First-principles data

- NbMo3S7Se (P3m1): SOGGA density of states within about 0.4 eV of the Fermi level 0.206 states/eV per atom
- Ti2CrCoPt2Al2 (F222): DFT (r2SCAN) (remark: doubtful) density of states within about 0.4 eV of the Fermi level 0.390 states/eV per atom, spin polarisation near the Fermi level 56.32 %, largest spin moment on one atom 1.459 μB
- Sc9In2GaN3 (P-3m1): DFT (PBEsol) density of states within about 0.4 eV of the Fermi level 0.447 states/eV per atom
- Zr10CrW (P-1), -1.6% biaxial strain in the (001) plane: HISS density of states within about 0.4 eV of the Fermi level 0.916 states/eV per atom
- ScVTa2O8 (P2): DFT (PBEsol) density of states within about 0.4 eV of the Fermi level 0.303 states/eV per atom, spin polarisation near the Fermi level 99.96 %, largest spin moment on one atom 1.742 μB
- Lu2SbTe (Fd-3m), in the unit cell of Y2SbTe: DFT (PBEsol) density of states within about 0.4 eV of the Fermi level 0.392 states/eV per atom
- Pb2S3 (P2_1/c), under 0.5 GPa: DFT (PBEsol) density of states within about 0.4 eV of the Fermi level 0.293 states/eV per atom
- In9SnBi2 (P4/mmm), -1% biaxial strain in the (001) plane: r²SCAN-L density of states within about 0.4 eV of the Fermi level 0.502 states/eV per atom
- TaW2Mo5 (I4/mmm): DFT-LDA density of states within about 0.4 eV of the Fermi level 0.502 states/eV per atom
- Nb4CuTe8 (F-43m): DFT-LDA density of states within about 0.4 eV of the Fermi level 0.837 states/eV per atom
- Y5Rh2O12 (C2/m): DFT (r2SCAN) density of states within about 0.4 eV of the Fermi level 0.212 states/eV per atom, spin polarisation near the Fermi level -86.75 %, largest spin moment on one atom 0.769 μB
- Hf3Fe (Pnma): DFT-LDA density of states within about 0.4 eV of the Fermi level 1.070 states/eV per atom
- CaZn7O12 (Im-3): DFT (PBEsol) density of states within about 0.4 eV of the Fermi level 0.838 states/eV per atom
- Pt7Co4 (P-1): DFT (PBEsol) (remark: doubtful: the average over energy may be far from the value at the Fermi level itself, and can even change the other way) density of states within about 0.4 eV of the Fermi level 1.173 states/eV per atom
- SrPtAl (P213): LAK density of states within about 0.4 eV of the Fermi level 0.472 states/eV per atom
- Ag2CuInS4 (Fmm2): DFT (r2SCAN) density of states within about 0.4 eV of the Fermi level 0.622 states/eV per atom, energy relative to the I-4 order -0.631 meV/atom